Within LAK, neutral antisite Hf on the Nb sublattice (Hf_Nb) (site 1 of 2) in VNb2HfN4 (P3m1, trigonal) (cell size N_atoms = 32) is found to have a density of states within about 0.4 eV of the Fermi level of 0.307 states/eV per atom.
Within DFT-PBEsol, a neutral O interstitial in LaFe2 (Fd-3m) (24-atom cell) is found to have a largest shift of a host atom of 0.412 Å.
A (110)-oriented surface of CrWTa4 (P4/mmm, tetragonal) (4.5 Å thin film) was studied in DFT-r2SCAN, where its surface energy equals 2.82 J/m².
Al2Ga4PAs5 (R3, rhombohedral) was studied in DFT-PBEsol, where its volume equals 22.3 Å³ per atom.
A La atom occupying a Sr lattice site (LaSr) in MnSrBaO4 (I4mm, tetragonal) (sublattice concentration 1/4) was studied in r2SCAN+rVV10 (remark: doubtful: it includes the strain energy of another functional's geometry), where its substitution energy equals -2.05 eV.
IrRuBaAs2 (I-4m2, tetragonal) was studied in DFT-r2SCAN, where its density of states within about 0.4 eV of the Fermi level equals 0.405 states/eV per atom.
Within DFT-r2SCAN, Zr substituting for Ti in TiPd2 (I4/mmm) (1 in 9) is found to have a density of states within about 0.4 eV of the Fermi level of 0.592 states/eV per atom.
A Hg atom occupying a Cd lattice site (HgCd) in CdBeGe2P4 (I-4, tetragonal) (sublattice concentration 1/5) was studied in HISS+SOC, where its calculated widest gap near the Fermi level equals 2.024 eV and its calculated gap between filled and empty levels equals 2.024 eV.
A (010)-oriented surface of NiTaP (Pnma, orthorhombic) (3.6 Å thin film) was studied in TM (remark: doubtful: it includes the strain energy of another functional's geometry), where its surface energy equals 2.58 J/m².
Within DFT-PBEsol, Co6TaSi6 (P6/mmm, hexagonal) is found to have a formation energy of -0.61 eV per atom.
Within mBEEF, a Re atom occupying a Si lattice site (ReSi) in α-FeSi2 (sublattice concentration 1/16) is found to have a substitution energy of 1.98 eV.
Sn3SiO8 (Immm, orthorhombic) was studied in DFT-r2SCAN, where its hole mass (harmonic mean over directions) equals 1.411 m_e, its shear modulus (Hill average) equals 102.5 GPa, its Young's modulus (Hill average) equals 266.4 GPa, its Poisson's ratio (Hill average) equals 0.299, its longitudinal speed of sound in a polycrystal equals 7.457 km/s and its transverse speed of sound in a polycrystal equals 3.991 km/s.
Neutral interstitial O (O_i) in Sc2GeTe (R-3m, rhombohedral) (cell size N_atoms = 28) was studied in DFT-HSE06, where its density of states within about 0.4 eV of the Fermi level equals 0.116 states/eV per atom.
Within AM05, MgGa5O8 (F-43m) (remark: doubtful: it includes the strain energy of another functional's geometry) is found to have a formation energy of -1.91 eV per atom.
Within DFT (LDA), a Br atom occupying an O lattice site (BrO) in AgNCO (P2_1/m, monoclinic) (sublattice concentration 1/8) (remark: doubtful: the moment doesn't fit the electron count, so bands are partly filled on this k-mesh) is found to have a calculated widest gap near the Fermi level of 1.847 eV and a calculated gap between filled and empty levels of 0.000 eV.
A neutral Pt-site vacancy (v_Pt) (site 2 of 4) in Pt9VSc2 (P4/mmm, tetragonal) (cell size N_atoms = 24) was studied in DFT-r2SCAN (remark: doubtful), where its net spin moment of the cell equals 1.892 μB and its largest spin moment on one atom equals 1.349 μB.
Within r2SCAN+SOC, Cu2BaSb2 (P4/nmm, tetragonal) is found to have a density of states within about 0.2 eV of the Fermi level of 0.343 states/eV per atom.
Within DFT-HSE06, a (001)-oriented surface of Ti2HfSb (Cmcm, orthorhombic) (5.9 Å thin film) is found to have a calculated band gap of 0.00 eV.
The (110) surface of CoCu2Al2 (I4mm) (8.4 Å film) was studied in DFT-PBEsol, where its work function equals 4.81 eV.
In4Rh6TiHf (Amm2, orthorhombic) was studied in BLYP (remark: doubtful: it includes the strain energy of another functional's geometry), where its energy of mixing from TiRh3In2 and HfRh3In2 in the Cmmm structure equals 4.096 meV/atom.
Within DFT-r2SCAN, the (010) surface of Au6Sn3Bi (Cmc21) (10.8 Å film) (remark: doubtful) is found to have a density of states within about 0.2 eV of the Fermi level of 0.292 states/eV per atom.
Within DFT-PBEsol, a (11-20)-oriented surface of CuH (P6_3mc, hexagonal) (8.5 Å thin film) is found to have a distance between the film's outermost nuclei of 7.421 Å and a shortest distance between two atoms of 1.660 Å.
A (100)-oriented surface of NiCuLaGe2 (P4/nmm, tetragonal) (6.3 Å thin film) was studied in r2SCAN+rVV10, where its surface energy equals 1.59 J/m².
A Si atom occupying a B lattice site (SiB) in InSrB2O6 (R-3, rhombohedral) (sublattice concentration 1/8) was studied in DFT-r2SCAN, where its lattice constant a equals 4.966 Å, its lattice constant c equals 17.32 Å, its mean distance from the doped site to its 3 nearest neighbours equals 1.677 Å and its change in volume per atom equals -1.406 %.